According to r²SCAN, the copper magnesium tin sulfide CuMgSnS4 (Imma) has a bulk modulus of 73.5 GPa.
According to r²SCAN+rVV10, ordered ZrSe0.5S1.5 (Pmn21) has a bulk modulus of 27.7 GPa.
At the r²SCAN+rVV10 level, As2Sn3Te6 (R-3m) shows a bulk modulus of 39.8 GPa.
According to r²SCAN, N5Nb5O14Sr10 (C2/m) has a bulk modulus of 127 GPa.
At the r²SCAN level, CeFe4Sb12 (Im-3) shows a bulk modulus of 82.8 GPa.
At the r²SCAN level, WPt12In3 intermetallic (P4/mmm) shows a bulk modulus of 230 GPa.
At the r²SCAN level, the titanium tin antimonide Ti4SnSb2 (I-42d) shows a bulk modulus of 70.6 GPa.
According to r²SCAN, TcP3 (Pnma) has a bulk modulus of 166 GPa.
According to r²SCAN, AgBS2 (P21) has a bulk modulus of 30.9 GPa.
According to r²SCAN, Ga2O7Si2 (C2/m) has a bulk modulus of 175 GPa.
According to r²SCAN, CuO6SbTe (P-31c) has a bulk modulus of 90.9 GPa.
At the r²SCAN level, ZrCoSi (P4/nmm) shows a bulk modulus of 148 GPa.
At the r²SCAN level, the strontium nickel arsenide SrNi6As2 (P4/mmm) shows a bulk modulus of 89.9 GPa.
According to r²SCAN, Cl5O6Si2Tb3 (C2/m) has a bulk modulus of 57.2 GPa.
At the r²SCAN+rVV10 level, C12H18AgN5O3S (Pmn21) shows a bulk modulus of 22.9 GPa.
At the r²SCAN level, W4Mo3Cr intermetallic (P4/mmm) shows a bulk modulus of 292 GPa.